## Fe4ZrSi3 (space group P4/mmm, tetragonal)
SevenNet-0 (machine-learned potential) results
bulk modulus: 265 GPa

## MgY3N (space group Pm-3m)
HSEsol results
bulk modulus: 78 GPa

## InAl2NAs2 (space group P3m1, trigonal)
PET-OMAD-S (machine-learned potential) results
bulk modulus: 79 GPa

## Cu2CdPbTe4 (space group I-42m, tetragonal)
PBEsol results
bulk modulus: 48 GPa

## ordered Cs1.5Rb0.5Te (space group P-4m2, tetragonal)
PBEsol results
bulk modulus: 12 GPa

## Ti4CAs2N (space group P-3m1, trigonal)
PBEsol results
bulk modulus: 188 GPa

## LiIrIn2 (space group Fm-3m, cubic)
PBEsol results
bulk modulus: 119 GPa

## MgHfPd2 (space group P4/mmm)
MACE-MPA-0 (machine-learned potential) results
bulk modulus: 78 GPa

## Hf3TiC4 (space group I4/mmm)
PET-OMat-S (machine-learned potential) results
bulk modulus: 232 GPa

## Y4As3Sb (space group Cmmm)
PBEsol results
bulk modulus: 78 GPa

## Ca2PI (space group R3m, rhombohedral)
PBEsol results
bulk modulus: 35 GPa

## Ba2P (space group Fm-3m)
LDA results
bulk modulus: 35 GPa

## RbNaMg2Sb2 (space group P4mm, tetragonal)
PBEsol results
bulk modulus: 19 GPa

## Cd4Se3O (space group P-43m, cubic)
PET-OMat-S (machine-learned potential) results
bulk modulus: 52 GPa

## TiNbMoAl5 (space group P4/mmm, tetragonal)
PBEsol results
bulk modulus: 135 GPa

## ordered ZrTe0.25S0.75 (space group Pmm2, orthorhombic)
MACE-MPA-0 (machine-learned potential) results
bulk modulus: 140 GPa

## SnGePb (space group P3m1)
PET-OMat-S (machine-learned potential) results
bulk modulus: 34 GPa

## Ba3Hf2PbO9 (space group P-3m1)
SevenNet-l3i5 (machine-learned potential) results
bulk modulus: 141 GPa

## Mg4Zn2S3Se3 (space group P3m1, trigonal)
PBEsol results
bulk modulus: 57 GPa

## YAgO2 (space group C2/m, monoclinic)
MACE-MPA-0 (machine-learned potential) results
bulk modulus: 94 GPa

## Sc6SbAs2Se3 (space group C2/m, monoclinic)
PET-OMat-S (machine-learned potential) results
bulk modulus: 78 GPa

## SrLaRu2Sn2 (space group P4mm, tetragonal)
MACE-MPA-0 (machine-learned potential) results
bulk modulus: 49 GPa

## Ni3AuIn8 (space group Pm-3m, cubic)
r2SCAN results
bulk modulus: 86 GPa

## MoWO3 (space group R3c, rhombohedral)
PBEsol results
bulk modulus: 306 GPa

## CsRbGe2F6 (space group Pm, monoclinic)
PBEsol results
bulk modulus: 14 GPa

## GaAl2PN2 (space group P3m1, trigonal)
PBEsol results
bulk modulus: 130 GPa

## SrIn2Se4 (space group I422, tetragonal)
optB88-vdW results
bulk modulus: 30 GPa

## SnSi4O9 (space group C2, monoclinic)
PBEsol results
bulk modulus: 125 GPa

## RbY2TlSe4 (space group P-6m2, hexagonal)
PET-MAD-S 1.6 (machine-learned potential) results
bulk modulus: 38 GPa

## K3ScCl6 (space group R-3, rhombohedral)
LDA results
bulk modulus: 22 GPa

## TiMo5CuAg (space group Pmm2)
PET-MAD-S 1.6 (machine-learned potential) results
bulk modulus: 193 GPa

## Ta5NbN6 (space group P-62m, hexagonal)
PBEsol results
bulk modulus: 360 GPa